Simulation summary

compound; system; method; remark; net Bader charge of the zirconium atom under attack [e]; atoms-in-molecules (AIM) net charge of the leaving oxygen [e]; AIM charge on the oxygen atom from the reactant molecule [e]; q_Bader(transferred H) [e]
amorphous ZrO2; reaction Zr-O + CH3OH → Zr-OCH3 + H-O of one molecule with one Zr-O bond, at one 2.02 Å bond picked for a low transition state, with the attacked Zr bonded to 6 O, and the leaving O to 3 Zr at angles of 130° and 132° to the bond, with the molecule beside it, before it reacts; r2SCAN+rVV10; "a learned potential made the glass; other bonds change too"; 2.65; -1.33; -1.26; 0.64